DFT results

DFT-PBEsol gives Pt3Ge (space group C2/m) (remark: doubtful) a density of states within about 0.2 eV of the Fermi level of 0.232 states/eV per atom. rev-vdW-DF2 predicts that the (10-10) surface of ZrN (space group P63/mmc) (d_slab = 8.3 Å) has a density of states within about 0.2 eV of the Fermi level of 0.382 states/eV per atom. DFT (r2SCAN) predicts that the (10-10) surface of CrMo3N4 (space group P-3m1) (d_slab = 9.7 Å) (remark: doubtful) has a density of states within about 0.2 eV of the Fermi level of 0.541 states/eV per atom. DFT-PBE predicts that the (110) surface of MoN (space group I4/mmm) (d_slab = 6.0 Å) has a density of states within about 0.2 eV of the Fermi level of 0.268 states/eV per atom. DFT-PBE predicts that the (100) surface of ε-InAu3 (d_slab = 9.4 Å) has a density of states within about 0.2 eV of the Fermi level of 0.400 states/eV per atom. DFT-PBE gives the (11-20) surface of CoRh (space group P-6m2) (d_slab = 5.3 Å) a density of states within about 0.2 eV of the Fermi level of 1.320 states/eV per atom, a spin polarisation near the Fermi level of -54.31 % and a largest spin moment on one atom of 2.080 μB. r²SCAN+rVV10 predicts that the (001) surface of TiGeSi (space group C2/c) (d_slab = 4.3 Å) has a density of states within about 0.2 eV of the Fermi level of 0.690 states/eV per atom. DFT (LDA) gives a freestanding sheet of MoSn2Ti2Se10 (space group C2) (2L) (remark: doubtful: the cells may differ in a second way, such as a distortion that only some of them made, so their differences needn't come from the stated change) a density of states within about 0.2 eV of the Fermi level of 0.310 states/eV per atom. DFT-PBEsol predicts that the (100) surface of PdNiGe2 (space group Pmn21) (8.8 Å film) has a density of states within about 0.2 eV of the Fermi level of 0.490 states/eV per atom. DFT-PBE gives the (100) surface of TiAu3 (space group I4/mmm) (4.3 Å film) a density of states within about 0.2 eV of the Fermi level of 0.931 states/eV per atom, a spin polarisation near the Fermi level of 31.20 % and a largest spin moment on one atom of 0.429 μB. DFT-PBE gives LaRu2P2 (space group I4/mmm) a density of states within about 0.2 eV of the Fermi level of 0.541 states/eV per atom. DFT (r2SCAN) predicts that the (11-20) surface of WC-type NbN (space group P-6m2) (7.3 Å film) has a density of states within about 0.2 eV of the Fermi level of 0.528 states/eV per atom. DFT (r2SCAN) gives a (001) surface slab of Co2Fe (~8 Å thick ({0001} of the parent hexagonal lattice), outermost Fe replaced by Mn) a density of states within about 0.2 eV of the Fermi level of 0.784 states/eV per atom, a spin polarisation near the Fermi level of -65.30 % and a largest spin moment on one atom of 3.575 μB. DFT-PBE predicts that the (100) surface of SnCuNi2 (space group Ama2) (d_slab = 8.5 Å) has a density of states within about 0.2 eV of the Fermi level of 0.676 states/eV per atom. r²SCAN+D3(BJ) predicts that a freestanding sheet of MoPI (space group P63mc) (1L nanosheet) (remark: doubtful) has a density of states within about 0.2 eV of the Fermi level of 1.115 states/eV per atom. SCAN gives 1T-TiSe2 a density of states within about 0.2 eV of the Fermi level of 0.239 states/eV per atom and a mean Fermi velocity of 3.958 10⁵ m/s.